Task: estimate the DD-r²SCAN result for Li on Ga's site next to Mg on Ga's site in wurtzite GaN (P63mc) (net spin 2 μB at charge +1 and 1 μB at charge 0) (remark: the same atoms are lower as another defect; from an extrapolated curve; such barriers missed their lab check, and real ones can be far lower).
Answer: Eb (Marcus), electron capture, q = +1 0.89 eV, classical hole capture barrier at charge 0 from the configuration coordinate diagram 0.01 eV and ΔEb for h⁺ capture (Marcus), initial charge state 0 0.01 eV

Task: estimate the r²SCAN with semicore states result for an In atom (bonded to 5 O at 2.04 to 2.32 Å) in amorphous In-Zn mixed oxide with a molar In-to-Zn ratio of 1:1 (non-defective cell, melt-quench realization 5) (remark: such values missed their lab check, which had only other elements; a learned potential made the glass).
Answer: ¹¹⁵In NMR quadrupolar coupling parameter C_Q -281 MHz

Q: What does rev-vdW-DF2 give for the band of the umbrella of CH3 bonded to N (mixed with the antisymmetric deformation of CH3 bonded to N; 6 modes per cell) at the reacting site after the step O-H* + Hf(NMe2)4 → O-Hf(NMe2)3* + HNMe2 on β-Si3N4(0001) with 6.0 OH/nm² and 6.0 NH/nm² (computational cell 1.5 nm² in area) (remark: such values missed their lab check in r2SCAN+rVV10; the product may have lower forms)?
A: The intensity-weighted band centre (harmonic) is 1412 1/cm.

Q: What does TASK give for N_O point defect close to the interface of amorphous Al2O3 on amorphous InGa3Zn2O8 (at a depth of 0.2 Å in amorphous InGa3Zn2O8 from interface 1, with 1 Al, 1 Ga and 1 Zn nearest neighbors) (remark: one site in one model; the glass itself may hold the carrier; a nearby site is lower; a lower state of another sort isn't counted; includes a wider rearrangement of the stack; not converged with the cell's size; the same calculation in HSE06 missed its lab check)?
A: The +4/+3 trap level above the valence band edge of amorphous InGa3Zn2O8 is 0.25 eV.

Task: estimate the r²SCAN+rVV10//rev-vdW-DF2 result for the decomposition of surface-bound SiH3CH3 to surface-bound SiH2CH3 and H on Si-terminated PtSi(011) (b < a < c) bearing an F precoverage of 5.1 per nm² (slab area 1.58 × 10⁻¹⁴ cm² per cell) (remark: not checked against measurements; it may split as it lands).
Answer: energy of reaction with all species adsorbed separately -0.04 eV

Q: What does rev-vdW-DF2 give for the decomposition of surface-bound CO2 to surface-bound CO and O on Si-terminated ZrSi2(021) (c < a < b) (remark: not checked against measurements)?
A: The energy of reaction with all species adsorbed separately is -1.09 eV.

Q: What does r²SCAN+rVV10 on rescaled r²SCAN geometries give for an I interstitial defect in AlNi (Pm-3m) (I at its most stable position, relative to I2 gas) (remark: not checked against measurements; the lowest interstitial has a host atom off its site, which may take a high barrier to reach; the small cell strains the interstitial, raising its energy)?
A: The solution energy without ZPE correction is 9.82 eV and the ZPE-corrected solution energy (ZPE from r2SCAN) is 9.84 eV.

Task: estimate the r²SCAN+rVV10 result for Mo-site Rh in alpha-MoTe2.
Answer: Bader charge of the Rh atom in charge state +1 -0.26 e, Bader charge of the Rh atom in charge state 0 -0.26 e and Bader charge of the Rh atom in charge state -1 -0.25 e